C-type yttria, substitutional Rh impurity at the Y site, Wyckoff 8a site, 6-fold coordinated by O, mean neighbour distance 2.28 Å by HSE (remark: this charge state isn't settled) → distance from the Rh atom to its nearest neighbour, O (charge -3) 2.04 Å, displacement of the Rh atom from the lattice site (charge -3) 1.25 Å, distance from the Rh atom to its nearest neighbour, O (charge -4) 2.08 Å, displacement of the Rh atom from the lattice site (charge -4) 1.39 Å